Calculated properties

Crystal & Case & Method & Remark & Stiffness coefficient C11 [GPa] & Stiffness coefficient C22 [GPa] & Stiffness coefficient C33 [GPa] & Stiffness coefficient C23 [GPa] & Stiffness coefficient C13 [GPa] & Stiffness coefficient C12 [GPa] \\
\hline
polar orthorhombic (Pca21) ZrO2 with Y on 3.12% of the cation sites and F on 1.56% of the anion sites & stress-free, one quasi-random Zr31YO63F cell, single domain, axis 1 the long one and 3 along the polarization as counted from fluorite & r²SCAN+rVV10 & not checked against measurements & 371 & 383 & 371 & 126 & 110 & 146 \\